With RPBE//rev-vdW-DF2, we obtain for the decomposition of surface-bound RuO4 to surface-bound RuO3 and O on Ru(0001) with 7.9 coadsorbed H atoms per nm² (surface cell area 1.02 nm²) (remark: an adsorbed state may be short-lived; it may split as it lands; no saddle, as the path falls straight to the products; the top lies below the separated reactants or products) an energy of the proposed path's top above the adsorbed reactant of -0.23 eV.
With RPBE//rev-vdW-DF2, we obtain for the decomposition of surface-bound MoBr2 to surface-bound MoBr and Br on Mo(110) with 23.2 coadsorbed B atoms per nm² (surface cell area 1.12 nm²) (remark: no saddle, as the path falls straight to the products; the top lies below the separated reactants or products) an energy of the proposed path's top above the adsorbed reactant of -0.11 eV and an energy of the proposed path's top above the separately adsorbed products of 0.39 eV.
With r²SCAN+rVV10//rev-vdW-DF2, we obtain for the fragmentation of surface-bound Ir(cyclo[C(CHCH3)CHCHCHCH])(chd) into Ir(chd) and cyclo[C(CHCH3)CHCHCHCH] adsorbates on iridium (211) (chd: 1,3-cyclohexadiene) (remark: the same calculation in rev-vdW-DF2 missed its lab check; an earlier saddle may be higher; no saddle, and the path may rise further) an energy of the proposed path's top above the adsorbed reactant of 0.17 eV.